## Mg3Rh2Zn4 (C2/m), (100) surface, 16.6 Å film
r²SCAN results
work function Φ: 3.82 eV

## (101) ZnIr2Sc3 surface (P4/mmm), slab thickness = 12.1 Å
GGA-PBEsol results
work function Φ: 3.86 eV

## (001) Bi4Ti surface (C2/c), slab thickness = 6.8 Å
GGA-PBEsol results
remark: doubtful: the cells may differ in a second way, such as a distortion that only some of them made, so their differences needn't come from the stated change
work function Φ: 4.27 eV

## Pt2MoSi2Ge, (010) film, ~9 Å thick, indexed on the ordered crystal's axes, outermost Si replaced by Sn
r²SCAN results
work function Φ: 4.56 eV

## (100) In3CuSr surface (I4mm), slab thickness = 9.0 Å
r²SCAN results
work function Φ: 3.63 eV

## Ti5O2, (001) film, about 8 Å thick
r²SCAN results
work function Φ: 3.01 eV

## (110) PtSbAs surface (P21/c), slab thickness = 8.8 Å
BEEF-vdW results
work function Φ: 4.73 eV

## CoZrBC, (100) film, ~10 Å thick, indexed on the ordered crystal's axes, outermost Co replaced by Mn
r²SCAN results
work function Φ: 4.17 eV